DFT results

| Compound | Symmetry | Case | Theory | Remark | Result |
|---|---|---|---|---|---|
| Hg6ZnCd5Se4Te8 | Fmm2 | - | PET-OMAD-S+D3(BJ) (machine-learned potential) | - | E_form -0.21 eV/atom |
| Ru6Cd5P | Immm | at 10 GPa | r2SCAN meta-GGA | - | longest Cd bond length in the first coordination shell 3.288 Å; change in cell volume -5.865 % |
| Ti3ZrC3 | Cmcm | - | DFT (PBEsol) | - | bulk modulus B0 207 GPa |
| C10H10Au2Cl2N2S2 | P-1 | - | B1WC | - | calculated band gap Eg 3.21 eV |
| ordered TiAuAl0.5Ga0.5 | P-4m2 | - | HSEsol+SOC | - | lowest optical phonon frequency at Γ (imaginary shown as negative) 107.6 cm⁻¹ |
| Ag4In2SnSb | Pm | - | MACE-MPA-0 (machine-learned potential) | doubtful: it relaxed to a cell whose proportions differ from the given one's by over 8%; without LO-TO splitting | top zone-centre optical mode 133 cm⁻¹ |
| Mo5Ni2 | C2/m | at 6 GPa | r2SCAN meta-GGA | - | density of states N(E) averaged over approximately EF ± 0.2 eV 0.764 states/eV per atom |
| Hf3NiRh2 | P4/mmm | - | r2SCAN meta-GGA | - | atomic volume 16.9 Å3/atom |
| Nb3Co8Pt | P3m1 | at 12 GPa | BEEF-vdW | - | magnetic moment 0.14 Bohr magnetons per atom |
| ordered Cd0.2Hg0.2Zn0.6Se | Imm2 | +2% biaxial strain in the (001) plane | MACE-MPA-0+D3(BJ) (machine-learned potential) | - | E(ε) − E(0) 2.865 meV atom⁻¹; average in-plane stress (tensile positive) 0.886 GPa |
| Sn5Te7 | P-3m1 | - | DFT-LDA | doubtful: it includes the strain energy of another functional's geometry | E_form -0.19 eV/atom |
| ordered In0.875Ga0.125As0.5P0.5 | Pm | - | PET-OMat-S (machine-learned potential) | - | bulk modulus B0 54 GPa |
| RbVBr6 | F-43m | +3% uniaxial strain along [001] | DFT (PBEsol) | doubtful: the gap is so narrow that the bands may be crossed or inverted | calculated band gap Eg 0.14 eV |
| Sr2Sc2O5 | C2/m | - | r2SCAN meta-GGA | - | harmonic mean of the directional hole effective masses 1.435 m0 |
| Mg3SSe2 | P3m1 | - | HSE06 hybrid DFT | - | calculated lowest direct band-gap energy E_dir 3.750 eV; harmonic mean of the directional hole effective masses 0.795 m0 |
| Sn4AlC2Se | P-6m2 | - | DFT-LDA | doubtful: it includes the strain energy of another functional's geometry | E_form 0.63 eV/atom |